| Crystal | Case | Theory | Remark | Energy of mixing from HfPtSe4 and HfPtS4 as such sheets [meV/atom] |
|---|---|---|---|---|
| ordered HfPtSe1.5S2.5 | sheet | PW91 | doubtful: it includes the strain energy of another functional's geometry | -12.89 |